DFT results

* tetragonal tantalum monophosphide (TaP) (I4₁md), (100) surface, NbAs-type structure, 16.6 Å slab, relaxed in the 1×1 cell, a cut that shares one atomic plane's atoms between the two sides, with Ta and P outermost on both sides, on one of the slab's two faces, for the outermost P atom: r2SCAN (remark: r2SCAN probably overstates the clean faces' magnetism; the clean faces are a reconstruction, which may need heat to form) distance from phosphorus to the closest tantalum atom (lesser of 2 distinct values) 2.431 Å, minimum P–Ta separation (largest of its 2 different values) 2.517 Å